[r2SCAN+rVV10] amorphous Ge44Sb17Se39 (remark: a learned potential made the glass; its conductivities tend to be high): k_min(300 K) in the Cahill-Pohl model = 0.38 W m⁻¹ K⁻¹, high-temperature limit of the Cahill-Pohl minimum thermal conductivity = 0.39 W m⁻¹ K⁻¹, compressional wave velocity = 2.99 km s⁻¹, transverse sound velocity v_t = 1.67 km s⁻¹
[r2SCAN+rVV10] melt-quenched amorphous Sb35Te30Se35 (at.%) (remark: a learned potential made the glass; its conductivities tend to be high): k_min(300 K) in the Cahill-Pohl model = 0.24 W m⁻¹ K⁻¹, high-temperature limit of the Cahill-Pohl minimum thermal conductivity = 0.25 W m⁻¹ K⁻¹, compressional wave velocity = 2.21 km s⁻¹, transverse sound velocity v_t = 1.16 km s⁻¹